Simulation summary

crystal  case  theory  remark  barrier to permeation (highest point of the easiest path through the glass, relative to the free gas) [eV]  barrier to diffusion (highest point of the easiest path through the glass, relative to the lowest site) [eV]
a-InGaZnO₄  one N2 molecule, at one cell's bottleneck, in a ring of 4 Ga, 1 In, 1 Zn and 6 O atoms, centred 1.24 Å from the nearest atom of the undisturbed glass, closest contact N to O 2.04 Å  r²SCAN on r²SCAN+rVV10 geometries  not checked against measurements; a learned potential made the glass; bonds of the glass change; a lower path may be missing  4.65  2.77
amorphous GeSe2  one CO molecule, at one cell's bottleneck, centred 2.36 Å from the nearest atom of the undisturbed glass, closest contact O to Se 3.06 Å  rev-vdW-DF2 on r²SCAN+rVV10 geometries  not checked against measurements; a learned potential made the glass; one of the path's saddles is unconfirmed, so the barrier may be too low  0.55  0.85